Computed values

[r2SCAN meta-GGA] TlLaThTiO6 (P4/nmm): modulus of elasticity in shear = 27 GPa, modulus of elasticity = 72 GPa
[r2SCAN meta-GGA] Be2TiO4 (R-3): modulus of elasticity in shear = 62 GPa, modulus of elasticity = 164 GPa
[r2SCAN meta-GGA] Ta7Si5As6Se (P-4m2): modulus of elasticity in shear = 108 GPa, modulus of elasticity = 268 GPa
[r2SCAN meta-GGA] Ba₄Sr(O₂)₅ (No. 87): modulus of elasticity in shear = 41 GPa, modulus of elasticity = 104 GPa
[r2SCAN meta-GGA] Y₂Po₃ (No. 70): modulus of elasticity in shear = 20 GPa, modulus of elasticity = 49 GPa
[r2SCAN meta-GGA] HfWN2 (P63/mmc): modulus of elasticity in shear = 141 GPa, modulus of elasticity = 365 GPa
[r2SCAN meta-GGA] α-BaCu₂S₂: modulus of elasticity in shear = 35 GPa, modulus of elasticity = 91 GPa
[r2SCAN meta-GGA] ThPd₂Ge₂ (No. 139): modulus of elasticity in shear = 49 GPa, modulus of elasticity = 131 GPa
[r2SCAN meta-GGA] MgCd₃O₄ (No. 166): modulus of elasticity in shear = 62 GPa, modulus of elasticity = 164 GPa
[r2SCAN meta-GGA] KSrZnSiC₆ (No. 187): modulus of elasticity in shear = 59 GPa, modulus of elasticity = 144 GPa
[r²SCAN+rVV10] Sr2PdHO2 (Immm): modulus of elasticity in shear = 58 GPa, modulus of elasticity = 146 GPa
[r²SCAN+rVV10] CuAlI₄ (No. 218): modulus of elasticity in shear = 4 GPa, modulus of elasticity = 11 GPa
[r2SCAN meta-GGA] TaNb2Bi (P4/nmm): modulus of elasticity in shear = 23 GPa, modulus of elasticity = 62 GPa
[r2SCAN meta-GGA] zinc metaborate (ZnB₂O₄) (No. 148): modulus of elasticity in shear = 102 GPa, modulus of elasticity = 268 GPa
[r²SCAN+rVV10] Ti₃Cu₂ZnGa₆ (No. 123): modulus of elasticity in shear = 80 GPa, modulus of elasticity = 199 GPa
[r2SCAN meta-GGA] K₂Au₃Te₃ (No. 155): modulus of elasticity in shear = 11 GPa, modulus of elasticity = 29 GPa